compound & space group & functional & remark & ΔHf [eV per atom] \\
\hline
Sn₃La₄ & I-43d & hybrid DFT (HSE06) & - & -0.94 \\
Ga₄Co₅Mg & P4/mmm & hybrid DFT (HSE06) & doubtful: it includes the strain energy of another functional's geometry & -0.01 \\